crystal, space group, case, theory, remark, result
Co₂NbTe₃, P2₁/m, "isolated sheet, 1 layer", rVV10, -, work function φ 4.6 eV
Co₅Ni₂, -, "(001) surface slab, about 11 Å thick ({210} on the underlying cubic axes), with Ru for the outermost Co", r2SCAN meta-GGA, -, DOS near E_F (about ±0.2 eV) 0.814 states/eV per atom; spin polarisation near the Fermi level -66.23 %; maximum spin magnetic moment on a single atom 2.024 Bohr magnetons
Na₄NpO₅, I4/m, "point defect Cl_{O} (6-fold site), 1 in 15", HSE06 hybrid DFT, doubtful, calculated largest gap near E_F 1.344 eV
Mo₂Nb₂S₃Se₅, Cm, -, r2SCAN+D3(BJ), -, DOS near E_F (about ±0.4 eV) 0.326 states/eV per atom
I₅LiNa₄, Immm, -, r2SCAN+D4, -, volume per atom 32 Å³ per atom
Ag₂Cl₆MnPb(112̄0) slab, R3̄, 13.3 Å film, DFT (PBEsol), -, E_vac − E_VBM 5.8 eV
CrV₄W₃(110) slab, P4/mmm, 6.4 Å film, HSE06 hybrid DFT, doubtful: it includes the strain energy of another functional's geometry, surface energy per unit area 3.4 J/m^2
Cd3ZnS2Te2, P3m1, "(11-20) surface, 4.3 Å film", N12-SX, -, calculated E_g (direct) 3.319 eV